Computed values

LDA predicts that (Ca, Zr)-codoped w-GaN with Ca on 12.5% and Zr on 12.5% of cation sites (zero stress, single Ga36Ca6Zr6N48 SQS, homogeneous polarization switching via the nonpolar h-BN-like phase) (remark: not checked against measurements) has a switching barrier Eb of 259.4 meV per formula unit, a ΔE(reversed − initial), same dopant site occupancy of -2.9 meV per formula unit and a spontaneous polarization Ps (half the switched charge along c) of 119.6 μC/cm2.
optB88-vdW//r²SCAN+rVV10 predicts that HfCl4 adsorbed on a full inhibitor layer of trimethylamine (bound by NMe3 → C3H8N* + ½ H2; 3.4 per nm²) on clean tungsten (110) surface (1.48 nm² surface unit cell) (remark: not checked against measurements; it binds more strongly between the inhibitors) has a molecular adsorption energy (negative if bound) of -0.56 eV.
r²SCAN+rVV10 predicts that HfO2 with the monoclinic P21/c structure and 12.5% cationic substitution by Ce (epitaxial constraint: polar phase (001), biaxial strain 0%, orientation of lowest energy for this phase, 1 SQS, Hf28Ce4O64) has a ⟨Z*⟩ of Ce of 5.50 e, a ⟨Z*⟩ of Hf of 5.20 e and a ⟨Z*⟩ of O of -2.62 e.
r2SCAN gives substitutional N at the O site in amorphous InGaZnO4 quenched at 3 K/ps (O position, pre-defect bond distances (Å): 1.88 (Ga), 2.02 (Zn), 2.10 (Zn), 2.29 (In)) (remark: a learned potential made the glass; not checked against measurements, and a related check on crystals missed; a single hole may be bound too weakly; one site in one model) a trap depth Ec − Et (0/−) of 0.44 eV and an acceptor ionization energy (0/−) of 1.04 eV.
rev-vdW-DF2 predicts that Sb incorporated at one Si lattice site in the surface plane of CoSi(100) with mixed Co–Si termination (remark: this method missed its lab check on pure metals) has an energy change on moving the impurity to this site from an equivalent site 4.4 Å below the surface of -2.76 eV.
HSE06 ΔSCF on r²SCAN geometries predicts that substitutional Se on the O site in monoclinic ZrO2 [P21/c] (charge 0, on the O site with 3 Zr at 2.05 to 2.16 Å, atom: O with 4 Zr at 2.08 to 2.28 Å, 4.4 Å from the defect) (remark: such values missed their lab check) has a ΔEB(O 1s) relative to the same site in the perfect lattice of 0.31 eV and an O 1s core-level binding energy shift relative to the average over O sites in the perfect crystal of 0.56 eV.
r2SCAN gives an In atom (bonded to 5 O and 1 H; to 5 O without the defect; 2.23 Å from the defect) at an O vacancy holding one H (charge -1; as H on metal; the missing O was bonded to 4 In; nearest metals In at 1.8 Å, In at 2.0 Å, In at 2.6 Å, In at 2.8 Å and In at 3.4 Å) in a-In–Ga–Zn–O with cation ratio In:Ga:Zn = 4:1:1 (remark: not checked against measurements; a learned potential made the glass; it may ionize in a larger cell; metals trap two of the electrons, and in HSE06 such forms are almost never as stable as charge +1; without the cell's charged background, about 0.2 eV higher per unit of positive charge; with the core hole its sign may differ) an initial-state chemical shift of the In 1s binding energy from its mean in the defect-free film of 0.01 eV and an initial-state In 1s core-level shift (CLS) from the same atom's binding energy in the pristine structure of 0.15 eV.
r2SCAN gives wz-GaN with a cation-site Sc concentration of 8.33% ((0001) growth plane, -2% biaxial strain, disorder represented by a single quasi-random Ga44Sc4N48 supercell) (remark: not checked against measurements) a piezoelectrically stiffened longitudinal sound velocity along the c axis of 8.15 km s⁻¹.
r²SCAN on r²SCAN+rVV10 geometries predicts that the adsorbed product of the step (O)2Hf(NEtMe)2* + H2O → (O)2Hf(NEtMe)(OH)* + HNEtMe (earlier: Hf(NEtMe)4 binds at O-H and loses NEtMe as HNEtMe, then the grafted group loses NEtMe as HNEtMe to another O-H) on hydroxylated m-HfO2(-111) with terminal and bridging OH coverages of 2.3 and 2.3 nm⁻² (adsorbed at an areal density of 0.76/nm²) (remark: the product may have lower forms) has an adsorption-induced vacuum level shift ΔE_vac (relative to the surface without adsorbate) of -0.35 eV.
rev-vdW-DF2 predicts that the bond scission of adsorbed CCHCHCHCHC that gives CCHCHCHCC* and H* on iridium (111) (remark: this method missed its lab check) has an activation energy from the adsorbed reactant of 1.58 eV.
r²SCAN ΔSCF on r²SCAN+rVV10 geometries predicts that a C atom (in a molecule with no bond to the surface; bonded to 3 H and C; one of 2 alike) of intact adsorbed iPrOH on α-cristobalite SiO2(101) with 2.4 OSiMe3 and 2.4 OH per nm² (coverage 0.61 per nm²) (remark: its lab check passed, but had no case like this; one of several forms of this termination) has a C 1s core-electron binding energy (CEBE) from the adsorbate-free substrate's vacuum level on a scale anchored to one measured line of 289.70 eV.
r2SCAN predicts that molybdenum interstitial in amorphous TiO2 (total charge +6, EF halfway between the band edges, sample mean over cells with the metal at each cell's lowest-energy site) (remark: not checked against measurements; a learned potential made the glass) has an E_sol (ref. bulk Mo) of -5.13 eV and a solution energy with a gas-phase Mo atom as reference of -10.75 eV.
ωB97M-V//PBE0-D3(BJ) predicts that the gas-phase reaction Ir(thd)(C2H4)2 + H2 → IrH(C2H4)2 + Hthd (thd: 2,2,6,6-tetramethyl-3,5-heptanedionato) (remark: not checked against measurements) has a heat of reaction at 298 K (ΔH, negative if exothermic) of 139.4 kJ mol⁻¹, a reaction Gibbs energy, ΔrG, at T = 298 K and p = 1 bar of 110 kJ mol⁻¹, a reaction Gibbs energy, ΔrG, at T = 500 K and p = 1 bar of 88 kJ mol⁻¹ and a reaction Gibbs energy, ΔrG, at T = 700 K and p = 1 bar of 68 kJ mol⁻¹.
r²SCAN+rVV10//rev-vdW-DF2 predicts that the surface step MoO(OH)* + H* ⟶ MoO* + H2O* on Mo3Si(110) terminated by Si (remark: the same calculation in rev-vdW-DF2 missed its lab check; the saddle is only one stage's, and another may be higher; DFT didn't follow the whole path) has an energy barrier measured from the isolated adsorbed reactants of 1.19 eV.
rev-vdW-DF2 gives the reaction Ru(EtCp)(dmpd)* → Ru(CH3C(CH)CHC(CH2)CH3)(EtCp)* + H* on Ru(0001) precovered with 7.5 O per nm² (1.59 nm² cell, dmpd: 2,4-dimethylpentadienyl) (remark: this method missed its lab check on clean surfaces' barriers; any barrier to entering the layer is left out) a TS energy vs. gas-phase reactant of -0.83 eV.
scalar-relativistic r²SCAN predicts that an isolated pair of neutral Sc and Y atoms (lowest electronic state found) has an energy difference ΔE between the second-lowest and lowest electronic configurations found at a separation of 1.2 Å of 0.87 eV, an energy difference ΔE between the second-lowest and lowest electronic configurations found at a separation of 1.3 Å of 0.78 eV, an energy difference ΔE between the second-lowest and lowest electronic configurations found at a separation of 1.4 Å of 0.54 eV, an energy difference ΔE between the second-lowest and lowest electronic configurations found at a separation of 1.5 Å of 0.36 eV, an energy difference ΔE between the second-lowest and lowest electronic configurations found at a separation of 1.6 Å of 0.20 eV and an energy difference ΔE between the second-lowest and lowest electronic configurations found at a separation of 1.8 Å of 0.06 eV.